First-principles data

O1-NiO2 in P-3m1, Te substituting for Ni, 1 in 9 by r2SCAN+D3(BJ) → net spin magnetic moment per cell 2 μB, highest spin magnetic moment among all atomic sites 0.346 μB
strontium platinum copper silicide SrPt<sub>2</sub>CuSi<sub>2</sub> in No. 164, (10-10) surface plane, 3.6 Å film by DFT-r2SCAN → work function φ 4.30 eV
TaNbInC in P-6m2, (11-20) surface, 7.9 Å film by DFT-r2SCAN → surface energy 2.36 J/m2
RuCd<sub>2</sub>C<sub>6</sub>N<sub>6</sub> in No. 162, arsenic substituting for nitrogen, 16.7% As by evGW0@r2SCAN → calculated maximum bandgap in the neighbourhood of the Fermi energy 4.556 eV, calculated highest occupied to lowest unoccupied eigenvalue gap 4.556 eV
CuBSe<sub>2</sub> in No. 12, bismuth substituting for selenium (4-fold site), 1 in 16 by LAK → density of electronic states g(E) within roughly 0.4 eV on either side of the Fermi level 0.269 states/eV per atom
Ag-Al compound Ag<sub>5</sub>Al<sub>2</sub> in No. 139 by PET-MAD-S 1.6 (machine-learned potential) → Hill shear modulus 26.70 GPa, E<sub>VRH</sub> 72.52 GPa, C11 114.8 GPa, C12 64.84 GPa, C13 80.36 GPa, C33 87.99 GPa
Pt<sub>5</sub>NiGeSi<sub>2</sub> in No. 119 by vdW-DF2 (remark: doubtful: it includes the strain energy of another functional's geometry) → enthalpy of formation -0.30 eV/atom
K2TaNbO6 in Fm-3m by DFT (LDA) → calculated band gap 1.67 eV; vs experimental value: KTa0.5Nb0.5O3 (alloy): band gap 3.6 eV
chalcopyrite ZnGeAs<sub>2</sub>, chromium substituting for germanium, 1 in 8 by BEEF-vdW (remark: doubtful: it includes the strain energy of another functional's geometry) → substitution energy E<sub>sub</sub> 0.95 eV
NaSrAs in F-43m, (110) surface, 12.6 Å film by DFT-PBEsol → valence band maximum below the vacuum level 3.63 eV
Sc<sub>3</sub>SiSe<sub>2</sub>(1 0 0) in No. 71, 7.6 Å film by DFT-HSE06 (remark: doubtful: it includes the strain energy of another functional's geometry) → surface energy 1.24 J/m2
lanthanum cobalt rhodium oxide La<sub>2</sub>CoRhO<sub>6</sub> in No. 148 by r2SCAN+rVV10 (remark: doubtful: the run may have ended in a false, metastable or unconverged electronic or spin state) → density of electronic states g(E) within roughly 0.2 eV on either side of the Fermi level 0.519 states/eV per atom, spin polarization P close to the Fermi level -96.27 %